Simulation summary

## fluorinated m-HfO2(-111) slab with 18.3 F atoms per nm² of surface, Si atom (bonded to O and 3 C) of intact adsorbed SiMe3(OMe), coverage 0.76 per nm²
HSE06 ΔSCF on r2SCAN+rVV10 geometries results
remark: not checked against measurements; the surface is metastable, as it has a lower form; a bond of the surface opens
core-level Si 2p3/2 binding-energy shift (relative to Si bonded to O and 3 C in gaseous SiMe3(OMe)): 1.88 eV